First-principles data

With r2SCAN, we obtain for Zn2Ga2Sn2Sb5P [C2] an average P-site bond length (4 nearest neighbors) of 2.541 angstrom.
Calculations on monoclinic Sn$_2$AgP$_3$ [Cc] with PBEsol yield an average P-site bond length (4 nearest neighbors) of 2.510 angstrom.
With r2SCAN, we obtain for monoclinic Zn$_2$P$_2$O$_7$ [C2/c] an average P-site bond length (4 nearest neighbors) of 1.540 angstrom.
Calculations on monoclinic ScPS$_2$ [Cm] with PBEsol yield an average P-site bond length (4 nearest neighbors) of 2.499 angstrom.
With r2SCAN, we obtain for Hg3PClI2 [Pm] an average P-site bond length (4 nearest neighbors) of 2.450 angstrom.
Calculations on monoclinic BiMg$_4$PN$_6$ [Cm] with r2SCAN yield an average P-site bond length (4 nearest neighbors) of 1.676 angstrom.